Calculated properties

compound & case & method & remark & log10 of the rate constant of the reaction from the adsorbed state in s⁻¹ (250 °C) \\
\hline
a-SiO2 slab with 4.1 surface OH per nm² & reaction O-H* + Mo(NMe2)4 → O-Mo(NMe2)3* + HNMe2 (Mo(NMe2)4 = tetrakis(dimethylamido)molybdenum) at a full inhibitor layer of acetic acid (bound by AcOH + OH* → C2H3O2* + H2O; 3.4 per nm²), at a gas pressure of 10 Pa, in a 1.45 nm² simulation cell & transition-state theory on rev-vdW-DF2//r2SCAN+rVV10 & not checked against measurements; from a constrained structure, not a true saddle; one patch of a glass that a learned potential made; the slab has a lower form; with estimated vibrations & 3.2 \\
amorphous Si3N4 with 4.3 NH2 and 4.3 NH per nm² & reaction N-H* + Ru(EtCp)(NC4H4) → N-Ru(NC4H4)* + EtCpH (Ru(EtCp)(NC4H4) = (ethylcyclopentadienyl)(pyrrolyl)ruthenium), 1.16 nm² cell, gas at 10 Pa & transition-state theory on ωB97M-V//r2SCAN+rVV10 & r2SCAN+rVV10 missed its lab check on sticking probabilities; its edge-sharing tetrahedra may be unusually reactive; one patch of a glass that a learned potential made; the slab has a lower form; with estimated vibrations & -11.3 \\
a-HfO2 slab with 6.7 surface OH per nm² & reaction [CH3S]* + Hf(NMe2)4 → NMe2* + [CH3S]Hf(NMe2)3 (Hf(NMe2)4 = tetrakis(dimethylamido)hafnium) at a full inhibitor layer of methanethiol (bound by MeSH + OH* → CH3S* + H2O; 3.3 per nm²), at a gas pressure of 10 Pa, in a 1.19 nm² simulation cell & transition-state theory on HSE06-D3(BJ)//r2SCAN+rVV10 & not checked against measurements; from a constrained structure, not a true saddle; one patch of a glass that a learned potential made; the products lie above the transition state; with estimated vibrations & 5.4 \\
amorphous Al2O3 with 7.2 OH per nm² & reaction InMe3 → InC2H6* + CH3* (InMe3 = trimethylindium), 1.11 nm² cell, gas at 10 Pa & transition-state theory on optB88-vdW//r2SCAN+rVV10 & r2SCAN+rVV10 missed its lab check on sticking probabilities; includes a surface proton's move; one patch of a glass that a learned potential made; the slab has a lower form & 8.8 \\
pristine Ru(0001) & reaction [C2H3O2]* + Hf(OtBu)4 → OtBu* + [C2H3O2]Hf(OtBu)3* (Hf(OtBu)4 = tetrakis(tert-butoxo)hafnium) at a full inhibitor layer of acetic acid (bound by AcOH → C2H3O2* + ½ H2; 7.6 per nm²), at a gas pressure of 10 Pa, in a 1.57 nm² simulation cell & transition-state theory on optB88-vdW//r2SCAN+rVV10 & not checked against measurements; a surface atom is drawn up, over an unknown barrier; from a constrained structure, not a true saddle; its electronic state is in doubt; with estimated vibrations & -51.9 \\